| compound | symmetry | theory | remark | net magnetic moment [μB/atom] |
|---|---|---|---|---|
| Os2Si3 | P-3m1 | r2SCAN | - | 0.00 |
| Na5Fe4O8 | P1 | r2SCAN+rVV10 | - | 0.06 |
| Sr2BiCoO6 | P21/c | r2SCAN+U | - | 0.00 |
| Cs2K2AuBi | P-6m2 | r2SCAN+rVV10 | - | 0.00 |
| RbCd(NO2)3 | R3 | r2SCAN | - | 0.00 |
| TaCo5 | F-43m | r2SCAN | - | 1.26 |
| NiAs-type BaO | P63/mmc | HSE06 | - | 0.00 |
| RbDyS2 | R-3m | r2SCAN+rVV10 | 4f moments left out | 0.00 |
| Cs3W2Cl9 | R3m | r2SCAN+U+rVV10 | - | 0.00 |
| LiVN2 | P4/nmm | HSE06 | - | 0.00 |
| CsK2CuO2 | I4/mmm | r2SCAN | - | 0.00 |
| TiRhCuIn | F-43m | r2SCAN | - | 0.00 |
| KAu2In | Cmcm | r2SCAN | - | 0.00 |
| CsMgBi | P4/nmm | HSEsol | - | 0.00 |
| Fe(OH)3 | R3c | r2SCAN+U | - | 0.00 |
| PdF2 | Pa-3 | HSE06 | - | 0.00 |